Simulation summary

Calculations on the Hg$_2$Pd$_6$B (111) surface (Fm$\bar{3}$m, #225) with r²SCAN yield a γ$_{surf}$ of 1.1 J/m^2.